vdW-DF3-opt2 predicts that La3P2Se (C2/m) has a mean atomic volume of 27 Å^3/atom.

In the lab, unstrained CdSe (hexagonal, point group 6mm, P63mc) shows a thermal conductivity of 6.2 W/(m K) (single crystal, in the basal plane, 293 K) and a thermal conductivity of 6.9 W/(m K) (single crystal, along c, 293 K). DFT (PBEsol) gives wurtzite CdSe (P63mc) (+3.38% shear strain between [1-100] and [0001]) a lowest zone-center optical phonon frequency (negative if imaginary) of 32.96 cm^-1, a lattice thermal conductivity perpendicular to the c axis at room temperature of 6.906 W m-1 K-1 and a κL,c(300 K) of 7.349 W m-1 K-1.